Fe3 Mn3 Ni1 Pt1 [P4mm], vanadium incorporated on the manganese sublattice (next to 4 Fe, 4 Mn and 4 Ni), 1 of 12 replaced; MACE-MPA-0 (machine-learned potential); substitutional energy: -0.51 eV
Al4 Cu3 La2 Pt1 [C222], lead incorporated on the aluminum sublattice (Pb_{Al}) (site 2 of 3), 1 of 12 replaced; PBEsol; substitutional energy: 0.49 eV
Co2 Cu1 Ge2 [P2/c], aluminum incorporated on the germanium sublattice (Al_{Ge}) (9-fold site), 1 of 12 replaced; r²SCAN; substitutional energy: -0.54 eV
Ca2 Ga1 In3 Pt2 [Cm], hafnium incorporated on the calcium sublattice (Hf_{Ca}) (next to 3 Ga, 7 In and 3 Pt), 1 of 8 replaced; PET-OMAD-S (machine-learned potential); substitutional energy: 1.02 eV
Ca1 Ga8 Ni4 [C2/m], germanium incorporated on the gallium sublattice (Ge_{Ga}) (site 3 of 4), 1 of 16 replaced; MACE-MPA-0 (machine-learned potential); substitutional energy: 0.44 eV
bcc Fe [Im-3m], Sb substituting for Fe, 1 in 32; MACE-MPA-0 (machine-learned potential); substitutional energy: 0.63 eV
Ni3ZnO7 [R-3], S substituting for O (next to 3 Ni), 1 in 28; r2SCAN+rVV10; substitutional energy: 1.32 eV
Be3ZnTe4 [P-43m], Sb substituting for Te, 1 in 32; HSE06 (remark: doubtful: the cell isn't fully relaxed); substitutional energy: 2.12 eV
C3 Ta1 V1 W1 [P3m1], tin incorporated on the vanadium sublattice (Sn_{V}), 1 of 4 replaced; WC (remark: doubtful: it includes the strain energy of another functional's geometry); substitutional energy: 5.74 eV
Hg5 Te7 Zn2 [F222], indium incorporated on the mercury sublattice (In_{Hg}) (site 1 of 3), 1 of 10 replaced; r²SCAN (remark: doubtful); substitutional energy: -0.02 eV
H1 K3 O1 S4 W1 [Pmn21], phosphorus incorporated on the sulfur sublattice (P_{S}) (site 2 of 3), 1 of 16 replaced; MS-B86bl (remark: doubtful: it includes the strain energy of another functional's geometry); substitutional energy: 2.54 eV
Ag1 O2 Sr1 [C2/m], mercury incorporated on the silver sublattice (Hg_{Ag}) (10-fold site), 1 of 6 replaced; r²SCAN; substitutional energy: 0.04 eV
Ge1 Rb2 Se4 Zn1 [I-42m], lithium incorporated on the zinc sublattice (Li_{Zn}), 1 of 4 replaced; PET-OMat-S (machine-learned potential); substitutional energy: -0.24 eV
Cu2InBi2Se2O4 [I4/mmm], W substituting for Bi, 1 in 8; rVV10; substitutional energy: -0.54 eV
thortveitite-type Y2Si2O7, tin incorporated on the silicon sublattice (Sn_{Si}), 1 of 6 replaced; HSE06; substitutional energy: 5.30 eV
Cd5 Mg1 S2 Te4 [P3m1], phosphorus incorporated on the tellurium sublattice (P_{Te}) (site 3 of 4), 1 of 12 replaced; HSE06 (remark: doubtful: it includes the strain energy of another functional's geometry); substitutional energy: 1.87 eV
Ba2 Cd1 Se3 [Pnma], gallium incorporated on the cadmium sublattice (Ga_{Cd}), 1 of 8 replaced; PBEsol (remark: doubtful); substitutional energy: 0.49 eV
InGaP2 [P-4m2], Al substituting for Ga (site 3 of 3), 1 in 8; LDA (remark: doubtful: it includes the strain energy of another functional's geometry); substitutional energy: -0.42 eV
stibnite Sb2S3 [Pnma], zirconium incorporated on the antimony sublattice (Zr_{Sb}) (3-fold site), 1 of 16 replaced; optB86b-vdW (remark: doubtful: it includes the strain energy of another functional's geometry); substitutional energy: -2.90 eV
6R-TaS2 [R3m], antimony incorporated on the sulfur sublattice (Sb_{S}) (site 1 of 4), 1 of 16 replaced; PET-OMat-S (machine-learned potential) (remark: doubtful: it includes the strain energy of another functional's geometry); substitutional energy: 2.04 eV
Ba4 Pd1 Zn3 [Pmm2], indium incorporated on the zinc sublattice (In_{Zn}) (site 3 of 3), 1 of 12 replaced; AM05 (remark: doubtful: it includes the strain energy of another functional's geometry); substitutional energy: -0.83 eV
Ca3 O1 Si1 [Imma], tellurium incorporated on the silicon sublattice (Te_{Si}), 1 of 6 replaced; PET-OMat-S (machine-learned potential); substitutional energy: -0.75 eV
Ba2 Ir1 O4 [I4/mmm], silicon incorporated on the oxygen sublattice (Si_{O}) (next to 1 Ir), 1 of 20 replaced; HSE06; substitutional energy: 6.24 eV
Cd2 Hg1 Se2 Te1 [P3m1], sulfur incorporated on the tellurium sublattice (S_{Te}), 1 of 4 replaced; SG4; substitutional energy: -0.20 eV
Ge6 Ni1 Y2 [Pm], zirconium incorporated on the yttrium sublattice (Zr_{Y}) (10-fold site), 1 of 8 replaced; PBEsol; substitutional energy: 0.43 eV
Cu2 S4 Sn1 Zn1 [P-42c], aluminum incorporated on the tin sublattice (Al_{Sn}), 1 of 4 replaced; LDA (remark: doubtful: it includes the strain energy of another functional's geometry); substitutional energy: -1.60 eV
Hf8CN4 [R-3m], S substituting for N (site 2 of 2), 1 in 8; r²SCAN; substitutional energy: 2.08 eV
Hf1 Mg1 Zn2 [Fm-3m], gold incorporated on the zinc sublattice (Au_{Zn}), 1 of 16 replaced; optB88-vdW (remark: doubtful: it includes the strain energy of another functional's geometry); substitutional energy: -0.85 eV
Hg2ZnSe3 [P3m1], I substituting for Se (next to 4 Hg), 1 in 12; r²SCAN (remark: doubtful); substitutional energy: 0.44 eV
Al1 Hf3 Ru4 [R-3m], zirconium incorporated on the hafnium sublattice (Zr_{Hf}) (14-fold site), 1 of 12 replaced; PET-MAD-S 1.6 (machine-learned potential); substitutional energy: 0.19 eV
ZrTi3V8 [P3m1], Mg substituting for Ti (next to 1 Ti, 12 V and 3 Zr), 1 in 9; r2SCAN+SOC (remark: doubtful: it includes the strain energy of another functional's geometry); substitutional energy: 0.45 eV
Hf1 N4 O6 Ti5 [Cm], phosphorus incorporated on the nitrogen sublattice (P_{N}) (site 1 of 4), 1 of 12 replaced; SevenNet-0 (machine-learned potential); substitutional energy: 3.07 eV